[PBEsol] ferroelectric lithium tantalate(11-20), film 7.7 angstroms in thickness: electron affinity χ = 3.91 eV
[r²SCAN+rVV10] InAl4P3As2(11-20) (R3m, rhombohedral), film 6.0 angstroms in thickness: electron affinity χ = 4.98 eV
[RPBE] Al3PAs2(100) (I-4m2, tetragonal), film 9.9 angstroms in thickness: electron affinity χ = 4.37 eV
[LDA] InGaSe2 (R3m, rhombohedral), isolated sheet, 3 ML (remark: doubtful): electron affinity χ = 5.04 eV
[SCAN] SnPS3 (R-3, rhombohedral), isolated sheet, 2 ML: electron affinity χ = 4.10 eV
[rev-vdW-DF2] GeTiO3 (R-3), sheet, 2 layers: electron affinity χ = 4.14 eV
[PBE] GaAlN2(11-20) (P3m1, trigonal), film 7.9 angstroms in thickness: electron affinity χ = 3.50 eV
[r2SCAN] Pb2SeTe(110) (P4mm, tetragonal), film 9.5 angstroms in thickness: electron affinity χ = 3.85 eV
[HSE06@PBE] Mg2PCl(11-20) (P3m1, trigonal), film 5.9 angstroms in thickness: electron affinity χ = 3.54 eV
[PBEsol] PbCdS2(100) (Pmn21, orthorhombic), film 7.7 angstroms in thickness: electron affinity χ = 3.69 eV
[MS2] zinc-blende gallium(III) phosphide(110) (F-43m, cubic), film 5.8 angstroms in thickness: electron affinity χ = 5.07 eV [observed: electron affinity = 3.45 eV (single crystal, (110) face, cleaved surface, approximate preliminary value, photoemission)]
[PBE] rock-salt AgBr (Fm-3m), (001) surface, 5.8 Å film: electron affinity χ = 4.46 eV [observed: AgBr (Fm-3m): electron affinity = 3.5 eV (p-type)]